DFT results

Q: What does r2SCAN ΔSCF on HSE06 geometries give for an In atom (bonded to 4 O at 1.95 to 2.19 Å; 3.0 Å from the defect's centre; 0.4 Å into the amorphous SiO2 from the interface) at an O vacancy with added F (charge +1; 1.3 Å into the amorphous InGaZnO4 from the interface) in a stack of amorphous SiO2 on amorphous InGaZnO4 (remark: atoms' shifts narrowly missed their lab check; one small model of the interface; includes a wider rearrangement of the stack; includes this model's interface dipole)?
A: The In 3d binding energy shift relative to the average inside the defect-free amorphous InGaZnO4 is 0.94 eV.

Task: estimate the LAK ΔSCF on r2SCAN geometries result for an In atom (neighbours O at 2.00, 2.01, 2.20, 2.21 and 2.39 Å; nearest metal Zn at 3.08 Å; 3.88 Å from the defect) at an O vacancy (charge +2; the missing O was bonded to 2 Ga and 1 Zn; nearest metals Ga at 1.9 Å, Ga at 2.0 Å, Zn at 2.7 Å, Zn at 2.8 Å and Zn at 3.2 Å) in amorphous InGaZnO4 generated with a cooling rate of 3 K/ps (remark: not checked against measurements; a learned potential made the glass; without the cell's charged background, about 0.2 eV higher per unit of positive charge).
Answer: In 3d core-level binding energy shift relative to the In average in the defect-free film 0.21 eV